DFT results

Within r2SCAN+rVV10, the reaction O-H* + RuO4 → O-RuO3(OH)* on hydroxylated monoclinic HfO2(-111), with 2.3 terminal OH and 2.3 bridging OH per nm² (1.31 nm² cell) (remark: the reference surface relaxed to a lower form; the surface rearranged as it relaxed) is found to have a dTS(H–O) of the bond formed in the reaction of 1.24 Å, a dTS(Ru–O) of the bond formed in the reaction of 2.02 Å, an O–H separation at the saddle point for the bond that breaks of 1.21 Å, a minimum possible magnitude of the transition state's imaginary frequency of 1385 cm^-1 and a zero-point vibrational energy (ZPVE) correction to the transition-state energy vs separated reactants of -0.08 eV.
The reaction Ru(dmpd)* + H2 → RuH(dmpd)* + H* (with that H on an atom that held the fragment) on methylated amorphous SiO2 (a model of SiOCH), with 2.8 Si-CH3 and 1.4 OH per nm², carrying the product of O-H* + Ru(dmpd)2 → O-Ru(dmpd)* + Hdmpd (1.45 nm² cell) was studied in r2SCAN+rVV10 (remark: one patch of a glass that a learned potential made; the precursor's own reaction is doubtful; the slab may have a lower form), where its dTS(H–O) of the bond formed in the reaction equals 1.18 Å, its dTS(Ru–H) of the bond formed in the reaction equals 1.77 Å, its H-H distance at the transition state, for a bond that the reaction breaks equals 1.12 Å and its minimum possible magnitude of the transition state's imaginary frequency equals 963 cm^-1.